{"formula": "wurtzite ZnO", "sg": "P63mc", "case": "Bi on Zn's site, charge +2, spin 1/2, about C3v symmetry, nucleus: Zn with 4 O at 1.92 to 2.05 Å, 2.05 Å from the atom with the most spin, mean of 6 alike", "xc": "DFT-HSE06", "remark": "the isotropic part lacks core polarization", "isotropic hyperfine coupling constant of ⁶⁷Zn [MHz]": -2.86, "axial hyperfine parameter b(⁶⁷Zn) (where A∥ = a + 2b) [MHz]": 0.34}